Calculated properties

Crystal; Symmetry; Case; Functional; Remark; Result
V4InGaC2; P-6m2; (11-20) surface, 4.4 Å film; HSE06; doubtful: it includes the strain energy of another functional's geometry; surface energy 2.23 J/m2
gadolinium oxyorthosilicate (Gd2SiO5); P21/c; P substitutional on Si (PSi), 1 out of 4; PBEsol; -; "lattice constant a 9.122 Å; lattice constant b 7.022 Å; lattice constant c 6.758 Å; mean distance from the doped site to its 4 nearest neighbours 1.546 Å; change in volume per atom 0.987 %"
platinum pernitride (PtN2); -; (001) thin film, about 12 Å thick, with antimony in place of the outermost nitrogen; PBEsol; -; calculated band gap 0.00 eV
CaGeO3 perovskite; Pnma; H substituting for O (5-fold site), 1 in 24; r2SCAN; -; "lattice constant a 5.308 Å; lattice constant b 7.507 Å; lattice constant c 5.278 Å; mean distance from the doped site to its 2 nearest neighbours 1.911 Å; change in volume per atom 1.534 %"